At the HSE06 hybrid DFT level, the (11-20) surface of IrCo in P-6m2 (7.9 Å film) shows a magnetic moment per atom of 1.40 μ_B/atom.